porous OSG (SiCOH) with CH3/Si = 2/3 (Si27C18O45H54 cell), one CH4 molecule, at one cell's bottleneck, centred 3.16 Å from the nearest atom of the undisturbed glass, closest contact H to H 2.90 Å by r2SCAN+rVV10 (remark: the glass is a bond-switching model) -> hop distance over the barrier 3.7 Å, largest net host-atom displacement for the hop across the barrier 0.1 Å, migration energy Em for that individual jump from its shallower side, computed with coarser settings 0.03 eV, activation energy for that single hop out of the deeper well (coarser computational settings) 0.05 eV
bare monoclinic HfO2(-111), reaction Hf(OiPr)4* + 4 H* (on O) → Hf vacancy holding 4 H + Hf(OiPr)4(g) at a top Hf atom (originally bonded to 6 O), 1.31 nm² cell by RPBE//r2SCAN+rVV10 (remark: not checked against measurements; crowded by its periodic images; the last uptake includes an O atom's return to its site) -> etch product desorption energy 0.31 eV
Ru (P63/mmc), free-standing 0.21 nm thick (0001) film, 1 atomic layer, 300 K, current along [11-20] by PBEsol on rescaled r2SCAN geometries (remark: not checked against measurements) -> width-normalized ballistic conductance 10.3 G₀/nm, ballistic Landauer conductance per cross-sectional area G/A 3.77 ×10¹⁵ S/m², ballistic conductance per area normalized to the bulk value 2.56, electrical conductivity normalized to the bulk value for the same constant relaxation time 2.74, relative contribution of the majority spin channel to the total ballistic conductance 42 %
bare Cu(111), trimethoxy(propyl)silane adsorbed, 1.48 nm² cell by optB88-vdW//r2SCAN+rVV10 (remark: not checked against measurements) -> adsorption energy for molecular (undissociated) adsorption, negative if favourable -1.09 eV
amorphous SiO2 with 4.1 OH per nm², MoCl5 adsorbed on a full inhibitor layer of trimethoxy(propyl)silane (bound by Si(nPr)(OMe)3 + H* → SiC5H13O2* + CH4O; 2.8 per nm²), 1.45 nm² cell by r2SCAN+rVV10 (remark: one patch of a glass that a learned potential made; the slab has a lower form) -> minimum Cl(molecule)–H(inhibitor) distance 2.76 Å, height of the precursor's Mo relative to the undisturbed layer's topmost non-H atom 1.6 Å, q_Bader of the adsorbed molecule -0.02 e
clean (111) face of CoSi2 exposing a Si-Co-Si triple layer, reaction SiMe3(NMe2) → C5H14NSi* + H* (by C-H scission; SiMe3(NMe2) = (dimethylamino)trimethylsilane), 1.10 nm² cell by r2SCAN+rVV10 (remark: not checked against measurements) -> energy change of reaction from isolated reactants to adsorbed products -1.03 eV
gas-phase DEA reaction e⁻ + InS → In⁻ + S by r2SCAN-D4//ωB97X-D3(BJ) (remark: not checked against measurements; an atom's spin-orbit lowering may be too small) -> thermochemical threshold Eth(0 K) 2.77 eV
[Pb(C4H4O6)(H2O)] in aqueous solution, distorted seesaw, singlet, ligand bound by 1 alcohol OH and 2 carboxyl O, protonated at alcohol O and coordinated alcohol O; ligand, in any protonation state: L-tartrate by B3LYP-D4/C-PCM with no outer waters -> r(O–H) for the most positive H 0.972 Å, zero-point vibrational energy (ZPVE) 300.2 kJ/mol, coordination number of Pb 4